1. Be2H6Mg (C2, No. 5): DD-r2SCANH calculated E_g 7.94 eV
2. cubic triberyllium dinitride: diffusion Monte Carlo on cohesion (with LDA's fixed nodes, against r2SCAN) diffusion Monte Carlo correction to the cohesive energy -0.23 eV per atom
3. AsNiP (P2/m, No. 10): r2SCAN formation enthalpy -0.32 eV per atom
4. B2O3 (I4122): r2SCAN theoretical density 0.28 g/cc, signed distance to the hull of all other phases (positive above) 44 meV/atom, cohesive energy 6.68 eV per atom [experiment: B2O3 (amorphous): density = 1.83 g/cm³; B2O3 (phase not stated): cohesive energy = 754.43 kcal/mol (single crystal, atomization enthalpy at 298.15 K)]